First-principles data

1. C8H5LiO4 (P21/c): r2SCAN+rVV10 electron effective mass in a direction tilted 24 degrees from the a axis 3.0 m_0, electron effective mass along b 4.7 m_0, m_e* (7° from [10−1]) 12 m_0
2. Zr2ZnP (P2_1/m, No. 11): r2SCAN meta-GGA Zr 4d projected DOS at the Fermi level (states/eV per Zr atom) 0.76, Zn 3d projected DOS at the Fermi level (states/eV per Zn atom) 0.022, P 3p projected DOS at the Fermi level (states/eV per P atom) 0.050
3. Rb5SI2Br (Cmcm, No. 63): r2SCAN+rVV10 Rb 4p orbital occupancy per atom 6.0, occupied Rb 4p band centre relative to the VBM -11.05 eV, S 3p orbital occupancy per atom 5.4, occupied S 3p band centre relative to the VBM -0.16 eV, I 5p orbital occupancy per atom 5.7, occupied I 5p band centre relative to the VBM -2.36 eV
4. Ba3In2Si4 (C2/m, No. 12): r2SCAN meta-GGA plasma frequency ω_p 1.70 eV, square root of the mean-square Fermi velocity 4.04 ×10⁵ m/s, product of resistivity and mean free path 74.3 ×10⁻¹⁶ Ω m², lowest free-carrier plasma energy 1.13 eV, ħω_p (max) 2.22 eV, product of resistivity and electron mean free path along the most favourable axis 48.9 ×10⁻¹⁶ Ω m²
5. Cs3Pb4F12 (Im-3m, No. 229): r2SCAN meta-GGA Cs 5p orbital occupancy per atom 5.9, centroid of the occupied Cs 5p PDOS (E_F = 0) -7.00 eV, Pb 6s orbital occupancy per atom 1.8, centroid of the occupied Pb 6s PDOS (E_F = 0) -5.19 eV, Pb 6p orbital occupancy per atom 0.7, centroid of the occupied Pb 6p PDOS (E_F = 0) -4.24 eV
6. AmMg2H6 (P4/mmm): r2SCAN meta-GGA shortest Mg–H distance 1.80 angstrom, shortest Am–H distance 2.46 angstrom
7. calcium iridate (R-3c, No. 167): r2SCAN meta-GGA V_zz at the Ca nucleus 4.42 ×10²¹ V/m², (V_xx − V_yy)/V_zz at the Ca site 0.00, magnitude of the Ca quadrupole coupling constant 4.36 MHz, highest nuclear quadrupole resonance frequency of calcium 0.934 MHz, V_zz at the O nucleus 12.0 ×10²¹ V/m², (V_xx − V_yy)/V_zz at the O site 0.08
8. Sc4As2PS (P2/m): r2SCAN meta-GGA formation energy -1.78 eV atom⁻¹